Task: estimate the DFT-r2SCAN result for a Zn atom (bonded to 5 O; 2.60 Å from the defect) at interstitial H (charge +1; as a hydroxyl; nearest metals Zn at 2.5 Å, Ga at 2.5 Å, Zn at 2.5 Å, Zn at 2.6 Å and Ga at 2.8 Å) in amorphous Ga-Zn oxide (Ga:Zn = 1:1) (remark: not checked against measurements; a learned potential made the glass; includes a lasting rearrangement of the glass; without the cell's charged background, about 0.2 eV higher per unit of positive charge; with the core hole its sign may differ).
Answer: initial-state Zn 1s binding energy relative to the average for zinc in the defect-free film 0.45 eV and Zn 1s BE shift (initial state only, same atom, defective minus pristine) 0.28 eV

Q: What does DFT-r2SCAN give for a Zn atom (bonded to 4 O; 3.96 Å from the defect) (the lower in shift of 2 such) at an O vacancy (charge +2; the missing O was bonded to 1 Ga and 3 Zn; nearest metals Zn at 2.3 Å, Zn at 2.4 Å, Zn at 2.5 Å, Ga at 3.1 Å and Zn at 3.4 Å) in amorphous Ga-Zn oxide (Ga:Zn = 1:5) (remark: not checked against measurements; a learned potential made the glass; includes a lasting rearrangement of the glass; without the cell's charged background, about 0.2 eV higher per unit of positive charge; with the core hole its sign may differ)?
A: The initial-state Zn 1s binding energy relative to the average for zinc in the defect-free film is -0.02 eV and the Zn 1s BE shift (initial state only, same atom, defective minus pristine) is 0.01 eV.

Task: estimate the DFT-r2SCAN result for a Zn atom (bonded to 4 O; 2.86 Å from the defect) at an O vacancy holding one H (charge +1; as H on metal; the missing O was bonded to 4 Zn; nearest metals Zn at 2.0 Å, Zn at 2.0 Å, Zn at 2.9 Å, Zn at 2.9 Å and Zn at 3.3 Å) in amorphous mixed oxide of indium, gallium and zinc in the atomic proportions 1:3:6 (remark: not checked against measurements; a learned potential made the glass; without the cell's charged background, about 0.2 eV higher per unit of positive charge; with the core hole its sign may differ).
Answer: initial-state Zn 1s binding energy relative to the average for zinc in the defect-free film 0.54 eV and Zn 1s BE shift (initial state only, same atom, defective minus pristine) 0.28 eV

Q: What does DFT-r2SCAN give for a Zn atom (bonded to 4 O; 3.69 Å from the defect) at an O vacancy holding two H (charge +2; as one H on metal and a hydroxyl; the missing O was bonded to 1 In and 3 Zn; nearest metals Zn at 1.9 Å, Zn at 2.0 Å, In at 2.2 Å, Zn at 2.2 Å and Zn at 2.8 Å) in amorphous indium zinc oxide with an atomic In:Zn ratio of 1:2 (remark: not checked against measurements; a learned potential made the glass; without the cell's charged background, about 0.2 eV higher per unit of positive charge; with the core hole its sign may differ)?
A: The initial-state Zn 1s binding energy relative to the average for zinc in the defect-free film is 0.07 eV and the Zn 1s BE shift (initial state only, same atom, defective minus pristine) is -0.06 eV.

Task: estimate the DFT-r2SCAN result for a Zn atom (with a share of the trapped electrons; neighbours O at 1.90, 1.94 and 2.19 Å; nearest metal In at 2.72 Å; 1.76 Å from the defect) at an O vacancy with one H 3.8 Å away (charge -1; as H on metal; the missing O was bonded to 3 In and 1 Zn; the metals nearest to the vacant site are Zn at 1.8 Å, In at 1.8 Å, In at 2.2 Å, Zn at 2.9 Å and In at 3.2 Å) in amorphous indium zinc oxide with an atomic In:Zn ratio of 2:1 (remark: not checked against measurements; a learned potential made the glass; it may ionize in a larger cell; metals trap two of the electrons, and in HSE06 such forms are almost never as stable as charge +1; without the cell's charged background, about 0.2 eV higher per unit of positive charge; with the core hole its sign may differ).
Answer: initial-state Zn 1s binding energy relative to the average for zinc in the defect-free film 0.70 eV and Zn 1s BE shift (initial state only, same atom, defective minus pristine) 0.85 eV

Q: What does DFT-r2SCAN give for a Zn atom (bonded to 4 O; to 5 O without the defect; 2.42 Å from the defect) at an O vacancy (charge 0; the missing O was bonded to 4 Zn; nearest metals Zn at 1.7 Å, Zn at 1.7 Å, Zn at 1.8 Å, Zn at 2.4 Å and Zn at 3.2 Å) in amorphous indium zinc oxide with an atomic In:Zn ratio of 1:5 (remark: not checked against measurements; a learned potential made the glass; with the core hole its sign may differ)?
A: The initial-state Zn 1s binding energy relative to the average for zinc in the defect-free film is 0.46 eV and the Zn 1s BE shift (initial state only, same atom, defective minus pristine) is 0.56 eV.

Q: What does DFT-r2SCAN give for a Zn atom (bonded to 4 O; 3.49 Å from the defect) at an O vacancy holding one H (charge +1; as H on metal; the missing O was bonded to 4 Zn; nearest metals Zn at 1.9 Å, Zn at 2.0 Å, Zn at 2.1 Å, Zn at 2.7 Å and Zn at 3.4 Å) in amorphous indium zinc oxide with an atomic In:Zn ratio of 1:3 (remark: not checked against measurements; a learned potential made the glass; without the cell's charged background, about 0.2 eV higher per unit of positive charge; with the core hole its sign may differ)?
A: The initial-state Zn 1s binding energy relative to the average for zinc in the defect-free film is 0.21 eV and the Zn 1s BE shift (initial state only, same atom, defective minus pristine) is 0.14 eV.